First-principles data

Within r²SCAN+rVV10 with spin–orbit coupling, copper atom replacing hafnium in a free-standing 1T-HfS2 monolayer (remark: such values missed their lab check) is found to have a trap level Et − Ev (-/2-) of 1.20 eV, a trap depth Ec − Et (-/2-) of 0.36 eV and a (-1/-2) charge transition level relative to the vacuum level of -5.44 eV.

rhodium-terminated CsCl-type RhAl(111) with an atomically flat, uncontaminated surface (1×1 lateral periodicity) was studied in r²SCAN + Boltzmann transport (remark: this method missed its lab check on pure metals), where its diffuse scattering fraction 1 - p (0 for specular scattering) equals 0.497, its (ρ − ρ_bulk)·d per surface of a thick film equals 14.10 μΩ cm nm, its drift-momentum loss fraction 1 − p on electron scattering, as calculated before relaxation (specular = 0) equals 0.497 and its resistivity size-effect coefficient per surface, Δρ × t, thick-film limit, diffuse limit (p = 0) equals 28.36 μΩ cm nm.

The jump of one host Si atom into a neighboring Si vacancy in Mo5Si3 (pentamolybdenum trisilicide) (space group I4/mcm) (8h → 4a diffusion path between silicon sites 3.79 Å apart, hop vector (-0.17, -0.33, 0.25) in lattice coordinates) was studied in GGA-PBEsol (remark: not checked against measurements), where its energy barrier Eb equals 5.71 eV and its reverse migration barrier equals 5.05 eV.

Cr_i in ordered In0.125Al0.875N (space group Cm) (ordered phase of the alloy) was studied in r²SCAN, where its Bader charge of the Cr atom in charge state +3 equals 1.45 e and its Bader charge of the Cr atom in charge state 0 equals -0.07 e.

LuRhSn (space group P-62m) (r2SCAN lattice parameters and atomic positions) was studied in LAK, where its ⟨vF⟩ equals 4.96 ×10⁵ m/s.

Within rev-vdW-DF2, CH4 adsorbed on Ru(0001), with a full layer of H in fcc hollows (coverage 0.99 per nm², intact) (remark: not checked against measurements) is found to have an adsorption energy (negative if bound) of -0.12 eV.

Within rev-vdW-DF2, bismuth atom replacing tungsten in a free-standing 2H-WS2 monolayer (remark: a lower bound, as the guest's own compounds aren't counted; not checked against measurements) is found to have a W-rich formation energy for charge state q = 0, with bismuth supplied from solid Bi of 6.22 eV and a S-rich formation energy for charge state q = 0, with bismuth supplied from solid Bi of 3.73 eV.

Within RPBE//rev-vdW-DF2, TaNBr4(a) + H(a) → TaNBr3(a) + HBr(a) on an ε-TaN(10-11) slab terminated by N atoms (remark: close to its periodic image, so may depend on the cell's size; the barrier may be far too high, as the path may not begin at the reactant's lowest pose; only an estimate, as no saddle converged) is found to have an activation barrier with respect to the separately adsorbed reactants of 3.31 eV.

Within rev-vdW-DF2 on r²SCAN+rVV10 geometries, one Ne atom in borophosphosilicate glass (Si28B6P4O75, B:P:Si = 3:2:14) (site: bottleneck of one cell, ring atoms: 5 Si, 1 B, 1 P, 7 O, center to nearest atom of undisturbed glass: 2.04 Å, closest contact: Ne–O 2.45 Å) (remark: not checked against measurements; the glass is a bond-switching model; the top is approximate, as no saddle converged) is found to have an activation energy of permeability (peak of the lowest-barrier path across the glass, gas-phase reference) of 0.38 eV and an Ea for diffusion (highest transition state on the easiest route through the glass vs. the most stable site) of 0.49 eV.

Within r²SCAN with a full core hole, a random O atom in amorphous In-Ga-Zn oxide (In:Ga:Zn = 4:2:3) (defect-free) (remark: such values missed their lab check; a learned potential made the glass) is found to have a photon energy at which the O K-edge cross-section first reaches 0.25 Mb, averaged over the 3 sites bonded to 3 In and 1 Zn (1 eV broadening, calibrated to the measured ZnO peak) of 531.57 eV, a photon energy at which the O K-edge cross-section first reaches 0.25 Mb, averaged over the 4 sites bonded to 1 In and 2 Ga (1 eV broadening, calibrated to the measured ZnO peak) of 532.35 eV, a site-averaged O K-edge XANES onset energy (6 sites with 1 In, 1 Ga, and 1 Zn nearest neighbors, 0.25 Mb cross-section criterion, 1 eV broadening, energy scale aligned with the measured ZnO peak) of 531.80 eV, a center of gravity of the O K-edge absorption from 528 to 548 eV (mean of 32 sites, 1 eV broadening, energy scale calibrated to the measured ZnO peak) of 538.52 eV, a center of gravity of the O K-edge absorption spectrum between 528 and 548 eV (broadened by 1 eV, calibrated against the measured peak of ZnO, lowest of 32 sites) of 538.07 eV and a highest O K-edge XAS centroid among 32 sites (528–548 eV window, 1 eV broadening, aligned to the experimental peak of ZnO) of 538.98 eV.

Within HSE06 ΔSCF on r²SCAN+rVV10 geometries, an F atom (bonded to Si of the surface; accepting an H bond from O) of reacted F2 (split into F (on Si) and HF (with H from the slab, with no bond to the surface)) on 4H-SiC(0001) with each outermost Si capped by one OH (adsorbed at an areal density of 1.02/nm²) (remark: an idealized termination; other products may be lower) is found to have a F 1s core-level binding energy (CLBE, from the surface's pre-adsorption vacuum level, aligned to one measured peak) of 690.78 eV.

Within r²SCAN + a Boltzmann size-effect model, hexagonal rhenium diboride ((10-10)-oriented single crystal, current in the (10-10) plane at 90° to [-12-10], completely diffuse boundary scattering at the surfaces) (remark: not checked against measurements; its bulk resistivity comes from a calculation that missed its lab check) is found to have an electrical resistivity as a 5 nm thin film at 295 K of 5.04 uOhm cm, an electrical resistivity as a 10 nm thin film at 295 K of 3.98 uOhm cm and an electrical resistivity as a 20 nm thin film at 295 K of 3.41 uOhm cm.

Within r²SCAN+rVV10, Ti-site-substituted SrTiO3 in the perovskite structure (1 Zr per 4 f.u.) (P1 phase, (111) film, biaxial strain of 0%) (remark: not checked against measurements; for one orientation of the dopants) is found to have a maximum O displacement from the ideal position of 0.38 Å.

Within RPBE + a Boltzmann size-effect model, hexagonal rhodium monoboride (orientation-averaged, single crystal, diffuse surface scattering (p = 0)) (remark: not checked against measurements; its bulk resistivity comes from a calculation that missed its lab check) is found to have an electrical resistivity as a 5 nm thin film at 295 K of 25.7 uOhm cm, an electrical resistivity as a 10 nm thin film at 295 K of 17.7 uOhm cm, an electrical resistivity as a 20 nm thin film at 295 K of 13.2 uOhm cm and an electrical resistivity as a 50 nm thin film at 295 K of 10.3 uOhm cm.

Within r²SCAN, Zr on Ti's site at the I2 stacking fault on (0001) in Ti (titanium) (space group P63/mmc) (remark: this method missed its lab check) is found to have a Δγ per 1% of sites (dilute random solution estimate) of -3.8 mJ/m².

initially bare Si0.5Ge0.5(100), with buckled dimers (p(2×2)), after adsorbing 6.5 Br per nm² (1.23 nm² slab cell) was studied in r²SCAN+rVV10 (remark: from a provisional projection; one random arrangement of the alloy), where its ICOHP before modification, averaged over the intact back bonds to the Ge and Si neighbors of surface Si that goes on to bind 1 added Br equals -5.56 eV and its average ICOHP of intact back bonds to Ge and Si after modification, for surface Si bonded to 1 added Br equals -5.25 eV.

missing oxygen atom in an amorphous InGaZnO4 network quenched at 3 K/ps (realization no. 1 of the 168-atom cell, electron chemical potential at the CBM, atomic reference ½O2) was studied in HSE06 (relaxed in HSE06) (remark: a learned potential made the glass; not checked against measurements; the highest saddle's energy is only estimated), where its E_form,min + E_mig (long-range), charge +2 equals 3.75 eV.

Within r²SCAN+rVV10, the etch step (*O)3SiF + COF2(g) → (*O)2SiF2 + *OCOF (COF2 breaking the Si-O back bond) on fluorine-covered α-cristobalite SiO2(101) at 4.9 F atoms/nm² (A_cell = 1.63 nm²) (remark: this method missed its lab check on barriers) is found to have an activation energy from the adsorbed state of 1.88 eV, a barrier height relative to the separated reactants of 1.56 eV, a reverse barrier height of 1.41 eV and an overall energy barrier (largest rise from any state to a later one) of 1.88 eV.

gaseous AlMe(O2CH) (name: (formato)(methyl)aluminium) was studied in ωB97M-V//ωB97X-D3(BJ), where its aluminum 3p content of the orbital vacated by vertical electron removal equals 39 %, its aluminum 3s content of the orbital vacated by vertical electron removal equals 33 %, its carbon 2p content of the orbital vacated by vertical electron removal equals 12 %, its oxygen 2p content of the orbital vacated by vertical electron removal equals 4 %, its residual weight of the vertically ionized orbital after projecting out the occupied free-atom shells equals 7 % and its √⟨r²⟩ of the orbital emptied upon vertical ionization equals 1.8 Å.

Within LAK on r²SCAN geometries, an In atom (bonded to 6 O; to 5 O without the defect; 2.67 Å from the defect) at interstitial H (charge -1; as a hydroxyl; nearest metals Zn at 2.5 Å, In at 2.5 Å, Zn at 2.6 Å, Zn at 2.6 Å and In at 2.7 Å) in amorphous In-Ga-Zn oxide (In:Ga:Zn = 1:1:4) (remark: such values missed their lab check, which had only other elements; a learned potential made the glass; it may ionize in a larger cell; metals trap two of the electrons, and in HSE06 such forms are almost never as stable as charge +1; includes a lasting rearrangement of the glass) is found to have a ¹¹⁵In NMR quadrupolar coupling parameter C_Q of 86 MHz.

Within scalar-relativistic r²SCAN, an isolated pair of neutral C and Ge atoms (lowest electronic state found, the interaction energy over the bare nuclei's repulsion) (remark: not checked against measurements) is found to have a screening function φ(0.4 Å) of 0.114, a screening function φ(0.45 Å) of 0.0904, a screening function φ(0.5 Å) of 0.0721, a screening function φ(0.6 Å) of 0.0471, a screening function φ(0.7 Å) of 0.0319 and a screening function φ(0.8 Å) of 0.0221.

Within GGA-PBEsol, LuNi2Ge2 (space group I4/mmm) (r2SCAN lattice parameters and atomic positions) is found to have a Sharvin conductance per unit area through the (001) plane of 0.786 ×10¹⁵ S/m², a Sharvin conductance per unit area through the (100) plane of 0.643 ×10¹⁵ S/m², a Sharvin conductance per unit area through the (110) plane of 0.623 ×10¹⁵ S/m², a Sharvin conductance per unit area through the (101) plane of 0.689 ×10¹⁵ S/m² and a Sharvin conductance per unit area through the (111) plane of 0.651 ×10¹⁵ S/m².

Within HSE06 on r²SCAN geometries, a Zn atom (bonded to 4 O; 3.97 Å from the defect) at an O vacancy holding one H (charge -1; as H on metal; the missing O was bonded to 1 In, 2 Ga and 1 Zn; nearest metals Ga at 1.6 Å, In at 1.8 Å, Ga at 2.1 Å, Zn at 2.6 Å and Zn at 3.6 Å) in In-Ga-Zn oxide (amorphous, 1:2:1 metal atomic ratio) (remark: such values missed their lab check; a learned potential made the glass; metals trap two of the electrons, and in HSE06 such forms are almost never as stable as charge +1) is found to have a nuclear quadrupole coupling constant C_Q of ⁶⁷Zn of 17.0 MHz.

Slip by 1/6[11-2] on (111) in InP (indium(III) phosphide) (space group F-43m) (glide set, p = 2×10²⁰ cm⁻³) was studied in r²SCAN (remark: not checked against measurements), where its unstable stacking energy, atoms relaxed only perpendicular to the fault plane equals 1053 mJ/m², its fractional slip displacement at the energy maximum, relaxed only along the plane normal equals 0.5, its maximum restoring stress, relaxation along the plane normal only equals 14.03 GPa and its γ-surface energy at the full slip vector, atoms relaxed only perpendicular to the slip plane equals 19.2 mJ/m².